Calculated properties

Task: estimate the TASK result for tetragonal AgIn3P2Se2 [P-4m2, No. 115].
Answer: calculated electronic band gap 1.13 eV

Q: What does HSE06 hybrid DFT give for rhombohedral molybdenum(IV) sulfide?
A: The calculated electronic band gap is 1.42 eV.

Task: estimate the r2SCAN meta-GGA result for monoclinic AgSn2Sb3 [Cc, No. 9].
Answer: calculated electronic band gap 0.00 eV

Task: estimate the HSE06 hybrid DFT result for ScGa3N4 [Cm].
Answer: calculated electronic band gap 3.40 eV

Q: What does DFT (PBEsol) give for rhombohedral Ca3Ag4 [R-3, No. 148]?
A: The calculated electronic band gap is 0.00 eV.

Q: What does r2SCAN meta-GGA give for orthorhombic Cs2PbO3 [Cmcm, No. 63]?
A: The calculated electronic band gap is 2.05 eV.

Q: What does r2SCAN meta-GGA give for orthorhombic YCoGa3Ge [Cmcm, No. 63]?
A: The calculated electronic band gap is 0.00 eV.

Task: estimate the r²SCAN+rVV10 result for orthorhombic BaSn2O3 [Cmcm, No. 63].
Answer: calculated electronic band gap 1.80 eV